Simulation summary

Ni on the Si sublattice at the Σ5 (210)[001] symmetric tilt GB of NiSi2 with the fluorite structure, a single antisite in a boundary cell of area 1.30 nm²
functional: RPBE
remark: not checked against measurements; the cut leaves faces that lie above the crystal's plain ones
Rice-Wang change in the work of separation per antisite atom (negative if embrittling) (antisite atom left where the cleavage finds it): 0.91 eV

silicon substituted for molybdenum at the (112)[1-10] symmetrical tilt grain boundary in C11b-structured MoSi2, a single antisite in a boundary cell of area 0.82 nm²
functional: r2SCAN
remark: not checked against measurements
Rice-Wang change in the work of separation per antisite atom (negative if embrittling) (antisite atom at its most stable site on either fracture surface): -1.91 eV
change in the work of separation per area (antisite atom at its most stable site on either fracture surface): -0.37 J/m²
free-surface segregation energy from a substitutional site in bulk MoSi2 (negative if bound) (antisite atom at its most stable site on either fracture surface): -4.72 eV

silicon substituted for tungsten at the (112)[1-10] symmetrical tilt grain boundary in C11b-structured WSi2, a single antisite in a boundary cell of area 0.82 nm²
functional: RPBE
remark: not checked against measurements
Rice-Wang change in the work of separation per antisite atom (negative if embrittling) (antisite atom at its most stable site on either fracture surface): -1.39 eV

Mo substituting for Si at the coincidence interface of tetragonal MoSi2(110) with TiN(001), 1 antisite/1.06 nm², 6:12 surface-cell match, twist angle 1.7°, strain in TiN of 2.7% and -3.8%
functional: RPBE
remark: the same calculation in r2SCAN missed its lab check; an idealized interface, with no sites tried inside the TiN
Rice-Wang change in the work of separation per antisite atom (negative if embrittling) (antisite atom on the TiN fracture surface): 5.66 eV

Si occupying W sites at the coincidence-lattice interface of tetragonal WSi2(110) against N-terminated TiN(111), 1 antisite/0.71 nm², 4:9 surface-cell match, twist angle 0.2°, strain in TiN of 1.2% and 0.4%
functional: PBEsol
remark: the same calculation in r2SCAN missed its lab check; an idealized interface, with no sites tried inside the TiN
Rice-Wang change in the work of separation per antisite atom (negative if embrittling) (antisite atom on the TiN fracture surface): -2.95 eV

scandium atom in place of aluminum at the Σ5 [001](210) symmetric tilt grain boundary in L12 Al3Sc, a single antisite in a boundary cell of area 1.12 nm²
functional: RPBE
remark: not checked against measurements
Rice-Wang change in the work of separation per antisite atom (negative if embrittling) (antisite atom at its most stable site on either fracture surface): -0.17 eV

Al on the Cu site at the (112)[1-10] symmetric tilt grain boundary in θ-CuAl2, a single antisite in a boundary cell of area 0.83 nm²
functional: RPBE
remark: not checked against measurements; the fracture surfaces are metastable
Rice-Wang change in the work of separation per antisite atom (negative if embrittling) (antisite atom left where the cleavage finds it): -0.19 eV

Al-site Ru at the [1-10] symmetric tilt Σ3 (112) grain boundary in CsCl-type RuAl, a single antisite in a boundary cell of area 0.87 nm²
functional: r2SCAN
remark: not checked against measurements; the host has moments that may be an artifact
Rice-Wang change in the work of separation per antisite atom (negative if embrittling) (antisite atom left where the cleavage finds it): 0.91 eV
change in the work of separation per area (antisite atom left where the cleavage finds it): 0.17 J/m²
free-surface segregation energy from a substitutional site in bulk RuAl (negative if bound) (antisite atom left where the cleavage finds it): -0.08 eV

Al substituting for Ni at the coincidence interface of NiAl(110) with bcc Ta(110), 0.70 nm² per antisite atom, 2:3 coincidence of surface unit cells, 0° in-plane rotation, strain in Ta of 0.1% and 0.1%
functional: r2SCAN
remark: this method missed its lab check; an idealized interface, with no sites tried inside the Ta; the conductor would break within itself first
Rice-Wang change in the work of separation per antisite atom (negative if embrittling) (antisite atom on the Ta fracture surface): -0.17 eV
change in the work of separation per area (antisite atom on the Ta fracture surface): -0.04 J/m²

Si substituting for Co at the coincidence interface of B20 CoSi(001) with bcc Ta(110), 1.15 nm² per antisite atom, 6:15 coincidence of surface unit cells, 1° in-plane rotation, strain in Ta of 2.7% and -3.2%
functional: r2SCAN
remark: this method missed its lab check; an idealized interface, with no sites tried inside the Ta; the host has moments that may be an artifact; the interface was relaxed in a higher electronic state; the conductor would break within itself first
Rice-Wang change in the work of separation per antisite atom (negative if embrittling) (antisite atom on the Ta fracture surface): -0.24 eV
change in the work of separation per area (antisite atom on the Ta fracture surface): -0.03 J/m²

Al substituting for Sc at the coincidence interface of Al3Sc(111) with two sheets of graphene, 1 antisite per 0.87 nm² of interface, 3:16 coincidence of surface cells, twist angle 30°, in-plane strains of 1.8% and 1.8% in graphene
functional: RPBE+D4
remark: the same calculation in r2SCAN missed its lab check; an idealized interface, with no sites tried inside the graphene
Rice-Wang change in the work of separation per antisite atom (negative if embrittling) (antisite atom on the Al3Sc fracture surface): 0.04 eV

Al substituting for Ni at the Σ5 (210)[001] symmetric tilt grain boundary in CsCl-type NiAl, one antisite atom per 0.73 nm²
functional: RPBE
remark: not checked against measurements
Rice-Wang change in the work of separation per antisite atom (negative if embrittling) (antisite atom at its most stable site on either fracture surface): -0.84 eV

Si substituting for Mo at the coincidence interface of tetragonal MoSi2(110) with Ru(0001), one antisite atom per 1.24 nm², matched at 7:19 surface cells, rotated by 4.2°, Ru strained by 1.6% and 1.3%
functional: RPBE
remark: the same calculation in r2SCAN missed its lab check; an idealized interface, with no sites tried inside the Ru; a lower structure may exist; a lower, rearranged form isn't counted; the conductor would break within itself first
Rice-Wang change in the work of separation per antisite atom (negative if embrittling) (antisite atom on the Ru fracture surface): -1.02 eV

Si_Co at the Σ3 (112)[1-10] STGB in fluorite-structured CoSi2, a single antisite in a boundary cell of area 1.04 nm²
functional: PBEsol
remark: not checked against measurements; the fracture surfaces are metastable
Rice-Wang change in the work of separation per antisite atom (negative if embrittling) (antisite atom at its most stable site on either fracture surface): -1.51 eV

W substituting for Si at the coincidence interface of tetragonal WSi2(110) with Si-terminated 3C-SiC(111), one antisite atom per 0.71 nm², matched at 4:9 surface cells, rotated by 0.2°, SiC strained by -1.7% and -2.5%
functional: RPBE
remark: the same calculation in r2SCAN missed its lab check; an idealized interface, with no sites tried inside the SiC
Rice-Wang change in the work of separation per antisite atom (negative if embrittling) (antisite atom on the WSi2 fracture surface): -0.09 eV

Rh substitution for Al at the coincidence-lattice interface between RhAl(110) and O-terminated α-quartz SiO2(0001), 1 antisite/1.25 nm², 10:6 surface-cell match, twist angle 0°, strain in SiO2 of 0.9% and -1.1%
functional: RPBE
remark: the same calculation in r2SCAN missed its lab check; an idealized interface, with no sites tried inside the SiO2; the partner has distorted; the conductor would break within itself first; the fracture surfaces are metastable; the bare oxygen-rich face may have a lower form
Rice-Wang change in the work of separation per antisite atom (negative if embrittling) (antisite atom on the RhAl fracture surface): -2.07 eV

TiSi2 (Strukturbericht C54), (101) twin boundary, Ti on Si site, one antisite atom per 0.80 nm², with a the shortest axis and c the longest
functional: RPBE
remark: not checked against measurements
Rice-Wang change in the work of separation per antisite atom (negative if embrittling) (antisite atom at its most stable site on either fracture surface): -0.74 eV

Ni on an interfacial Si site (coincidence interface, Si-terminated NiSi2(111) / Ta-terminated WC-type TaN(0001)), 1 antisite/0.88 nm², 7:12 surface-cell match, twist angle 10.9°, strain in TaN of -1% and -1%
functional: RPBE
remark: the same calculation in r2SCAN missed its lab check; an idealized interface, with no sites tried inside the TaN; the conductor would break within itself first
Rice-Wang change in the work of separation per antisite atom (negative if embrittling) (antisite atom on the NiSi2 fracture surface): 0.11 eV

Si substituting for Ti at the metastable form of the coincidence interface of C54 TiSi2(001) with N-terminated wurtzite AlN(000-1), one antisite atom per 0.79 nm², matched at 4:9 surface cells, rotated by 0.1°, AlN strained by 2.5% and 1.9%, with a the shortest axis and c the longest
functional: PBEsol
remark: the same calculation in r2SCAN missed its lab check; an idealized interface, with no sites tried inside the AlN; the clean interface may be only metastable; the conductor would break within itself first
Rice-Wang change in the work of separation per antisite atom (negative if embrittling) (antisite atom on the TiSi2 fracture surface): -0.42 eV

Si substituting for Ti at the coincidence interface of C54 TiSi2(001) with Ti-terminated TiN(111), antisite coverage of one per 1.38 nm², surface unit cells matched 7:19, relative rotation 4.2°, -3.1% and -3.6% strain on TiN, a < b < c setting
functional: r2SCAN
remark: this method missed its lab check; an idealized interface, with no sites tried inside the TiN; the host has moments that may be an artifact; the interface was relaxed in a higher electronic state; the conductor would break within itself first
Rice-Wang change in the work of separation per antisite atom (negative if embrittling) (antisite atom on the TiSi2 fracture surface): -0.69 eV
change in the work of separation per area (antisite atom on the TiSi2 fracture surface): -0.08 J/m²

Si replacing Ni at the (110) twin boundary in NiSi with the MnP structure, a single antisite in a boundary cell of area 0.68 nm²
functional: RPBE
remark: not checked against measurements; the fracture surfaces are metastable
Rice-Wang change in the work of separation per antisite atom (negative if embrittling) (antisite atom at its most stable site on either fracture surface): -1.59 eV

Si substituting for Mo at the coincidence interface of tetragonal MoSi2(110) with β-Si3N4(0001), one antisite atom per 0.53 nm², matched at 3:1 surface cells, rotated by 29.9°, Si3N4 strained by 3.1% and 2.8%
functional: RPBE
remark: the same calculation in r2SCAN missed its lab check; an idealized interface, with no sites tried inside the Si3N4; the two sides sheared, so it depends on the coverage; the fracture surfaces are metastable
Rice-Wang change in the work of separation per antisite atom (negative if embrittling) (antisite atom on the MoSi2 fracture surface): 0.19 eV